DFT results

Formula & Symmetry & System & Theory & WF [eV] \\
\hline
(100) CaNiCN surface & P4/nmm, no. 129 & 6.8-Å-thick slab & HSE06 & 2.75 \\
ScAgCuIn & F-43m & (110) surface, 9.2 Å film & HSE06 & 4.11 \\
WCo4Al & P-3m1 & (10-10) surface, 4.0 Å film & WC & 4.24 \\
(11-20) Ti2PBi surface & P63/mmc, no. 194 & 9.1-Å-thick slab & r2SCAN+SOC & 4.19 \\
Sr2CaMg3 & - & (110)-cut slab, slab thickness of about 9 Å, indexed in the ordered cell, Ca atoms nearest the surface replaced with Na & EV93 & 2.56 \\
Hf2TaSe4Te2 & C2/m, no. 12 & freestanding sheet, 1L nanosheet & r2SCAN+D3(BJ) & 4.81 \\
(10-10) YGa3Al2 surface & P-3m1, no. 164 & 7.8-Å-thick slab & HSE12 & 4.32 \\
(10-10) Ba2Au6Ge3 surface & P-62m, no. 189 & 20.5-Å-thick slab & r²SCAN & 3.13 \\
Mn3Ni & P63/mmc & (10-10) surface, 8.5 Å film & PBEsol & 4.89 \\
(001) NbNiGe surface & I4/mmm, no. 139 & 12.9-Å-thick slab & PBEsol & 3.51 \\
(0001) Ni3Au2In2 surface & R-3m, no. 166 & 6.7-Å-thick slab & r²SCAN & 4.59 \\
(100) BaSn2Ge2 surface & I4/mmm, no. 139 & 7.4-Å-thick slab & HSEsol & 3.60 \\
(010) Mg2ZnSi surface & Amm2, no. 38 & 11.7-Å-thick slab & BLYP & 3.60 \\
SrRh2Zn & - & (11-20)-cut slab, slab thickness of about 11 Å, indexed in the ordered cell, Rh atoms nearest the surface replaced with Ru & HSE06 & 3.70 \\
(110) Fe5WSi4 surface & P4/mmm, no. 123 & 7.7-Å-thick slab & HSEsol & 4.83 \\
Sc3Ru3BP2 & P-62m & (10-10) surface, 11.3 Å film & r2SCAN+SOC & 3.65 \\